Calculated properties

r2SCAN+rVV10 + SOC predicts that Sb on N's site in free-standing monolayer h-BN (remark: such values missed their lab check) has a (1+/0) defect level above the top of the valence band of -0.37 eV, a (+1/0) transition level referenced to vacuum of -6.41 eV, an acceptor ionization energy (0/1-) of 4.87 eV and a (0/-1) transition level referenced to vacuum of -1.17 eV.

r2SCAN with HSE06 band edges predicts that C(O) in rhombohedral BaTiO3 (remark: the host's gap is unsure) has a (4+/0) defect level above the top of the valence band of 2.52 eV, a (4+/0) defect level below the bottom of the conduction band of 1.44 eV, a (0/2-) defect level above the top of the valence band of 2.72 eV and a (0/2-) defect level below the bottom of the conduction band of 1.24 eV.

HISS predicts that Ru(i) in α-Al2O3 (net magnetization 2 μB (q = +4), 1 μB (q = +3)) (remark: the same atoms are lower as another defect; it has rearranged away from the named sites; an unsure charge correction; this method missed its lab check) has a (4+/3+) defect level above the top of the valence band of 1.40 eV and a (4+/3+) defect level below the bottom of the conduction band of 8.05 eV.

r²SCAN gives Mo(Si) in 4H-SiC (at the k site of Si, total magnetic moment 1 μ_B for q = +1 and 2 μ_B for q = 0) (remark: this method missed its lab check) a (1+/0) defect level above the top of the valence band of 0.88 eV and a donor ionization energy (1+/0) of 1.73 eV.

DD-r2SCAN predicts that the F(O)-V(O) associate in monoclinic HfO2 (O sites with 4 Hf ligands, mean bond length 2.20 Å, and 3 Hf ligands, mean bond length 2.08 Å, net spin moment 0 μB when the charge is +1 and 1 μB when it is 0) has a (1+/0) defect level above the top of the valence band of 5.47 eV and a donor ionization energy (1+/0) of 1.11 eV.

HSE gives H on O's site in α-quartz GeO2 [P3121] (remark: a charge may not be stable; the host's gap may be too narrow; this method missed its lab check) a (1+/0) defect level above the top of the valence band of 4.55 eV, a donor ionization energy (1+/0) of 1.30 eV, an acceptor ionization energy (0/1-) of 4.70 eV and a (0/1-) defect level below the bottom of the conduction band of 1.14 eV.

HSE predicts that the In(Ga)-V(N) associate in wurtzite GaN (net magnetization 0 μB (q = +1), 1 μB (q = 0)) has a (1+/0) defect level above the top of the valence band of 3.05 eV and a donor ionization energy (1+/0) of 0.16 eV.

rev-vdW-DF2 gives a single Au atom adsorbed on a suspended 2H-MoS2 monolayer (remark: such values missed their lab check) a (1+/0) defect level above the top of the valence band of 0.35 eV, a donor ionization energy (1+/0) of 1.38 eV, a (+1/0) transition level referenced to vacuum of -5.81 eV, an acceptor ionization energy (0/1-) of 1.61 eV, a (0/1-) defect level below the bottom of the conduction band of 0.12 eV and a (0/-1) transition level referenced to vacuum of -4.55 eV.

r2SCAN with HSE06 band edges gives Ga(Zr) in ordered Hf0.5Zr0.5O2 [P-1, no. 2] (alloy with an ordered atomic arrangement) (remark: a charge may not be stable; the carriers may be the host's own; the host's gap may be too narrow; this method missed its lab check) a (2-/3-) defect level above the top of the valence band of 5.30 eV and a (2-/3-) defect level below the bottom of the conduction band of 0.08 eV.

r²SCAN gives P on N's site in β-Si3N4 [P63/m] (on the N site with 3 Si neighbours at a mean 1.73 Å, net spin 0 μB at charge +2 and 1 μB at charge +1) (remark: one charge is never the lowest (negative U); this method missed its lab check) a (2+/1+) defect level above the top of the valence band of 0.89 eV and a (2+/1+) defect level below the bottom of the conduction band of 4.09 eV.

HISS gives N on O's site in InGaZnO4 [P2/m] (with its cations ordered, on the O site with 2 Ga + 2 Zn neighbours at a mean 1.99 Å, net spin 1 μB at charge +2 and 2 μB at charge +1, in a metastable form at charge +1) (remark: one charge is never the lowest (negative U); this method missed its lab check) a (2+/1+) defect level above the top of the valence band of 3.82 eV and a (2+/1+) defect level below the bottom of the conduction band of 0.22 eV.

r2SCAN+rVV10 + SOC gives free-standing 2H-WS2 monolayer with Pd at the W site (remark: such values missed their lab check) a (1+/0) defect level above the top of the valence band of 0.09 eV, a donor ionization energy (1+/0) of 1.62 eV, a (+1/0) transition level referenced to vacuum of -5.63 eV, an acceptor ionization energy (0/1-) of 1.21 eV, a (0/1-) defect level below the bottom of the conduction band of 0.50 eV and a (0/-1) transition level referenced to vacuum of -4.51 eV.

dielectric-dependent range-separated hybrid r2SCAN gives Sb adatom on a freestanding 1T-phase SnSe2 monolayer (remark: depends on the cell's size; such values missed their lab check) an acceptor ionization energy (0/1-) of 2.40 eV, a (0/1-) defect level below the bottom of the conduction band of -0.04 eV and a (0/-1) transition level referenced to vacuum of -4.65 eV.

DD-RSH-CAM gives Sb on Y's site in YAG (Y3Al5O12) [Ia-3d] (remark: the host's gap may be too wide) a (2+/0) defect level above the top of the valence band of 3.51 eV and a (2+/0) defect level below the bottom of the conduction band of 4.57 eV.

r2SCAN with HSE06 band edges predicts that C(F) in rutile MgF2 [P42/mnm, no. 136] (remark: the host's gap may be too narrow) has a (2+/1+) defect level above the top of the valence band of 3.96 eV, a (2+/1+) defect level below the bottom of the conduction band of 5.51 eV, a (1+/0) defect level above the top of the valence band of 4.22 eV, a donor ionization energy (1+/0) of 5.25 eV, an acceptor ionization energy (0/1-) of 7.24 eV and a (0/1-) defect level below the bottom of the conduction band of 2.23 eV.

r2SCAN+rVV10 with HSE06 band edges + a hydrogenic model with r2SCAN's band mass gives Li on Sn's site in alpha-SnO [P4/nmm] (remark: an unsure finite-size correction; this method missed its lab check) an acceptor ionization energy (0/1-) of 0.11 eV and a (0/1-) defect level below the bottom of the conduction band of 0.16 eV.

r2SCAN+rVV10 with HSE06 band edges + a hydrogenic model with r2SCAN's band mass gives Mg on In's site in zinc-blende InP [F-43m] (remark: this method missed its lab check) an acceptor ionization energy (0/1-) of 0.04 eV and a (0/1-) defect level below the bottom of the conduction band of 1.37 eV. In experiments on InP (F-43m), the defect level above the valence band is 41 meV (for Mg, shallow acceptor) and the defect level above the valence band is 41 meV (for Mg, acceptor).

rev-vdW-DF2 gives a single Cu atom adsorbed on a suspended 2H-WSe2 monolayer (remark: such values missed their lab check) a (1+/0) defect level above the top of the valence band of 0.69 eV, a donor ionization energy (1+/0) of 0.91 eV, a (+1/0) transition level referenced to vacuum of -4.62 eV, an acceptor ionization energy (0/1-) of 1.58 eV, a (0/1-) defect level below the bottom of the conduction band of 0.02 eV and a (0/-1) transition level referenced to vacuum of -3.74 eV.

r²SCAN gives V(C) in diamond (C) (net magnetization 3 μB (q = -1), 2 μB (q = -2)) (remark: this method missed its lab check) a (1-/2-) defect level above the top of the valence band of 4.19 eV and a (1-/2-) defect level below the bottom of the conduction band of 0.17 eV.

r²SCAN gives an Cu atom inserted into amorphous Y2O3 (energetically preferred site of each cell, arithmetic mean over cells) (remark: not checked against measurements; a learned potential made the glass; charge or spin leaves the guest in some cells) a (1+/1-) defect level above the top of the valence band of 3.35 eV.

r²SCAN predicts that interstitial O in amorphous Ga2O3 (at a site where it rests at charge 0 as a peroxide ion, with O bonded to Ga at 1.92 Å, Ga at 2.08 Å, and O bonded to Ga at 1.89 Å, Ga at 2.10 Å) (remark: a learned potential made the glass; not checked against measurements, and a related check on crystals missed; one site in one model; includes a lasting rearrangement of the glass) has a (0/2-) defect level above the top of the valence band of 1.03 eV.

DD-r2SCAN gives the Mg(Si)-H(i) associate in alpha-quartz SiO2 (net magnetization 1 μB (q = +2), 0 μB (q = +1)) (remark: it has rearranged away from the named sites; the same atoms are lower as another defect) a (2+/1+) defect level above the top of the valence band of 2.19 eV and a (2+/1+) defect level below the bottom of the conduction band of 8.39 eV.

HSE predicts that substrate-free 1L 2H-MoTe2 containing an intralayer Te interstitial (remark: the defect holds the carrier little better than the perfect sheet does; the same atoms are lower as another defect; an unsure charge correction; such values missed their lab check) has a (1-/2-) defect level above the top of the valence band of 1.89 eV, a (1-/2-) defect level below the bottom of the conduction band of -0.33 eV and a (-1/-2) transition level referenced to vacuum of -3.32 eV.

PBEsol on r2SCAN geometries predicts that an interstitial Sn atom in fluorinated silicate glass (SiOF) containing 7% F (energetically preferred site of each cell, arithmetic mean over cells) (remark: not checked against measurements; the glass is a bond-switching model) has a (2+/1+) defect level above the top of the valence band of 2.22 eV and a (1+/0) defect level above the top of the valence band of 3.36 eV.

r²SCAN gives interstitial O in a non-crystalline In-Ga-Zn mixed oxide (In:Ga:Zn = 3:1:2 by moles of metal) (site geometry at q = 0: peroxide, O(1)–In 2.12, 2.20 Å, O(2)–Zn 2.03 Å, O(2)–In 2.19, 2.27 Å) (remark: a learned potential made the glass; not checked against measurements, and a related check on crystals missed; one site in one model) a (0/2-) defect level above the top of the valence band of 0.49 eV.

rev-vdW-DF2 predicts that an adsorbed chlorine atom on a freestanding β-Sb monolayer (remark: such values missed their lab check) has a (1+/0) defect level above the top of the valence band of -0.11 eV, a donor ionization energy (1+/0) of 1.33 eV, a (+1/0) transition level referenced to vacuum of -5.07 eV, an acceptor ionization energy (0/1-) of 0.47 eV, a (0/1-) defect level below the bottom of the conduction band of 0.75 eV and a (0/-1) transition level referenced to vacuum of -4.49 eV.

DD-r2SCAN gives Ge(N) in wurtzite AlN [P63mc, no. 186] (lowest-energy structure taken separately for each charge) (remark: not checked against measurements) an acceptor ionization energy (0/1-) of 3.48 eV, a pressure coefficient of ε(0/-1) − EV of 10 meV/GPa and a pressure coefficient of the depth of the (0/-1) charge transition level below the conduction band edge of 34 meV/GPa.

DD-RSH-CAM + a hydrogenic model with r2SCAN's band mass gives interstitial Cu in wurtzite CdSe [P63mc] (remark: a lower state may be missing; spin-orbit coupling matters here, and is left out; less sure for a partly filled d or f shell; this method missed its lab check) a (1+/0) defect level above the top of the valence band of 2.09 eV and a donor ionization energy (1+/0) of 0.02 eV.

r2SCAN with HSE06 band edges + a hydrogenic model with r2SCAN's band mass gives interstitial Mg in anatase TiO2 [I41/amd] (remark: a lower state may be missing; the host's gap is unsure) a (2+/1+) defect level above the top of the valence band of 3.62 eV, a (2+/1+) defect level below the bottom of the conduction band of 0.02 eV, a (1+/0) defect level above the top of the valence band of 3.63 eV and a donor ionization energy (1+/0) of 0.00 eV.

r2SCAN with HSE06 band edges gives Ag(i) in baddeleyite (ZrO2) (remark: a lower state may be missing; less sure for a partly filled d or f shell; an unsure finite-size correction; the host's gap may be too narrow) a (3+/2+) defect level above the top of the valence band of 1.39 eV and a (3+/2+) defect level below the bottom of the conduction band of 3.82 eV.

r2SCAN+rVV10 predicts that free-standing 2H-MoSe2 monolayer with In at the Se site (remark: such values missed their lab check) has a (1+/0) defect level above the top of the valence band of 0.36 eV, a donor ionization energy (1+/0) of 1.21 eV, a (+1/0) transition level referenced to vacuum of -5.22 eV, an acceptor ionization energy (0/1-) of 1.25 eV, a (0/1-) defect level below the bottom of the conduction band of 0.32 eV and a (0/-1) transition level referenced to vacuum of -4.33 eV.

HSE gives Cu(Y) in YAl3N4 [Cm, no. 8] (alloy with an ordered atomic arrangement) (remark: less sure for a partly filled d or f shell; the host's gap may be too narrow; this method missed its lab check) a (2+/0) defect level above the top of the valence band of 0.94 eV, a (2+/0) defect level below the bottom of the conduction band of 2.80 eV, an acceptor ionization energy (0/1-) of 1.39 eV, a (0/1-) defect level below the bottom of the conduction band of 2.35 eV, a (1-/2-) defect level above the top of the valence band of 2.92 eV and a (1-/2-) defect level below the bottom of the conduction band of 0.82 eV.